Calculated properties

compound; space group; functional; total magnetic moment per atom [μB per atom]
GeSiSb₂As₂; Pnma; r2SCAN meta-GGA; 0.00